DFT-r2SCAN run on MnAsSe in P21/c finished: plasma frequency = 2.36 eV, rms electron group velocity at EF = 4.35 ×10⁵ m/s, ρλ = 42.8 ×10⁻¹⁶ Ω m², minimum plasma frequency = 2.02 eV, maximum plasma frequency = 2.73 eV, product of bulk resistivity and mean free path (ρ0λ) along the optimal axis = 35.9 ×10⁻¹⁶ Ω m²
DFT-r2SCAN run on tetragonal ScZr2Ti2 in P4/mbm finished: Sc 3d electron count per atom (filled states) = 1.7, EF-referenced center of mass of the occupied Sc 3d partial DOS = -1.19 eV, Zr 4d electron count per atom (filled states) = 3.3, EF-referenced center of mass of the occupied Zr 4d partial DOS = -1.30 eV, Ti 3d electron count per atom (filled states) = 2.9, EF-referenced center of mass of the occupied Ti 3d partial DOS = -1.17 eV
r2SCAN+U shifted to the HSE06 gap run on Fr2RbMnO4 in Imm2 finished: na(589 nm) = 1.85, real part of the refractive index for E ∥ b at 589 nm = 1.86, index of refraction along c at a wavelength of 589 nm = 1.86
DFT-r2SCAN run on cubic LiMgPtGe in F-43m finished: mean Bader effective charge QB of Li = 0.86 e, mean Bader effective charge QB of Mg = 1.60 e, mean Bader effective charge QB of Pt = -2.07 e, mean Bader effective charge QB of Ge = -0.39 e
DFT-r2SCAN run on cubic NaLi4Zn3F12 in Im-3 finished: calculated band-gap energy = 0.0 eV
DFT-r2SCAN run on TiNi4Ir in F-43m finished: imaginary part of the interband dielectric function at 3 eV = 23, imaginary part of the interband dielectric function at 5 eV = 6.7
DFT-r2SCAN run on cubic Dy4Ir7Ge6 in Im-3m finished: average Bader volume of Dy = 14.3 Å³, average Bader volume of Ir = 19.9 Å³, average Bader volume of Ge = 15.7 Å³
r2SCAN + spin-orbit coupling run on tetragonal Fr3PtH5 in P4/mbm finished: r2SCAN band gap with spin-orbit coupling = 2.03 eV
DFT-r2SCAN run on tetragonal CoPt5Zn4 in P4/mmm finished: average Bader volume of Co = 10.0 Å³, average Bader volume of Pt = 17.9 Å³, average Bader volume of Zn = 10.1 Å³
DFT-r2SCAN run on tetragonal NiCu in I41/amd finished: luminous transmittance of a 10 nm thick film = 25 %, hyperbolic window width = 0.00 eV, ⟨ε2^inter⟩ (800–2500 nm) = 35
r2SCAN+U run on Sr3LaV2O8 in Amm2 finished: G-modulus = 80.2 GPa, Young modulus = 203 GPa, negative ratio of transverse to axial strain = 0.26, ρ_calc = 5.61 g/cm³, K = 144 GPa, universal anisotropy = 0.02
DFT-r2SCAN run on hexagonal TiMnSn in P63/mmc finished: unscreened free-carrier plasma energy ħω_p = 4.25 eV, unscreened plasma energy (minimum over polarisation directions) = 3.39 eV, lowest-energy plasmon = 16.05 eV, fraction of incident sunlight absorbed by an opaque specimen = 48 %, luminous transmittance of a 10 nm thick film = 26 %, hyperbolic window width = 0.00 eV
r2SCAN+U run on monoclinic Na3Ba2UO6 in C2/m finished: net magnetization = 0.1 μB/atom
r2SCAN+rVV10 run on orthorhombic Ba4AuAsO in Cmcm finished: mean Bader effective charge QB of Ba = 1.27 e, mean Bader effective charge QB of Au = -1.69 e, mean Bader effective charge QB of As = -1.90 e, mean Bader effective charge QB of O = -1.48 e
r2SCAN + spin-orbit coupling run on C9H7NaO7 in P-1 finished: valence-band spin-splitting energy = 0.00 meV, linear-in-k valence-band spin-splitting parameter = 0.00 eV Å, conduction band spin-splitting energy = 0.00 meV, spin-splitting parameter α of the conduction band = 0.00 eV Å
DFT-r2SCAN run on cubic CuMn5S8 in F-43m finished: average Bader volume of Cu = 13.9 Å³, average Bader volume of Mn = 10.5 Å³, average Bader volume of S = 23.2 Å³
DFT-r2SCAN run on tetragonal Ca4ScPd5 in P4/mmm finished: scandium electric field gradient (Vzz) = 1.29 ×10²¹ V/m², electric field gradient asymmetry η at the scandium nucleus = 0.00, Sc quadrupolar coupling constant CQ (absolute value) = 6.86 MHz, highest pure quadrupole resonance frequency of scandium = 1.47 MHz
DFT-r2SCAN run on trigonal Rb3Gd(PO4)2 in P-3m1 finished: mean local plus induced spin moment per Gd atom = 7 μB
DFT-r2SCAN run on tetragonal Ca2Ni4InSn3 in P-4m2 finished: R at λ = 450 nm = 43 %, R at λ = 550 nm = 55 %, R at λ = 633 nm = 61 %, R at λ = 650 nm = 60 %
r2SCAN+rVV10 run on tetragonal Tl2NbBr4F2 in I4/mmm finished: ab-plane hole mass = 2.3 m₀, hole mass parallel to the c-axis = 1.5 m₀
r2SCAN+rVV10 shifted to the HSE06 gap run on monoclinic C8H10N6O5 in P21 finished: real part of the refractive index for E ∥ b at 589 nm = 1.76, refractive index at 589 nm for light polarized at 13° to a = 1.90, index of refraction at 589 nm for light polarized 37° from the c-axis = 1.93
r2SCAN+U run on monoclinic Eu2FeVO6 in P21/c finished: cell volume per atom = 12 A^3/atom
DFT-r2SCAN run on tetragonal MnFe4SiB2 in I4/mcm finished: elastic stiffness C11 = 347 GPa, elastic stiffness C12 = 135 GPa, elastic stiffness C13 = 139 GPa, elastic stiffness C33 = 341 GPa, elastic stiffness C44 = 159 GPa, elastic stiffness C66 = 123 GPa
r2SCAN+rVV10 shifted to the HSE06 gap run on Rb3LaDy2Te6 in C2/m finished: n(589 nm, E ⊥ ab) = 2.55, real part of the refractive index for E ∥ b at 589 nm = 2.81, na(589 nm) = 2.82
r2SCAN+rVV10 run on orthorhombic K2PrI5 in Pnma (remark: 4f levels left out) finished: energy above hull (E_hull) = 0.0 meV atom⁻¹, ρ_calc = 4.50 g/cm³, formation energy per atom including spin-orbit coupling = -1.687 eV atom⁻¹
DFT-r2SCAN run on tetragonal Ti4MnIr3 in I4/mmm finished: C_abs/V of a small sphere in water (400–700 nm) = 8.7 μm²/μm³, C_abs/V of a small sphere in water (700–1350 nm) = 4.6 μm²/μm³
r2SCAN+rVV10 run on CsTlVS3 in P-1 finished: minimum V–S interatomic distance = 2.15 Å, minimum Tl–S interatomic distance = 2.95 Å, minimum Cs–S interatomic distance = 3.50 Å
r2SCAN+rVV10 run on triclinic YPSe3S in P-1 finished: yttrium electric field gradient (Vzz) = -3.71 ×10²¹ V/m², electric field gradient asymmetry η at the yttrium nucleus = 0.89, phosphorus electric field gradient (Vzz) = -1.66 ×10²¹ V/m², electric field gradient asymmetry η at the phosphorus nucleus = 0.42, sulfur electric field gradient (Vzz) = 18.1 ×10²¹ V/m², electric field gradient asymmetry η at the sulfur nucleus = 0.14
DFT-r2SCAN run on La3Rh7P4 in C2/m finished: minimum Rh–P interatomic distance = 2.36 Å, minimum La–Rh interatomic distance = 2.93 Å, minimum La–P interatomic distance = 2.97 Å
r2SCAN+rVV10 shifted to the HSE06 gap run on orthorhombic Sc3AlTe6 in Cmc21 finished: refractive index extrapolated to infinite wavelength = 3.21, electronic contribution to the dielectric constant = 10.3, n(589 nm) = 3.93, long-wavelength refractive-index anisotropy = 0.082, 589 nm birefringence = 0.196, photon energy hν at the 1 per micron onset of direct absorption = 1.62 eV
DFT-r2SCAN run on monoclinic FeNi2Pd8 in C2/m finished: magnetic moment at the Fe site = 3.56 μB, magnetic moment at the Ni site = 1.14 μB
DFT-r2SCAN run on orthorhombic Ca2MgIr2 in Immm finished: unscreened free-carrier plasma energy ħω_p = 4.17 eV, unscreened plasma energy (minimum over polarisation directions) = 2.80 eV, lowest-energy plasmon = 7.29 eV, fraction of incident sunlight absorbed by an opaque specimen = 49 %, luminous transmittance of a 10 nm thick film = 34 %, hyperbolic window width = 0.00 eV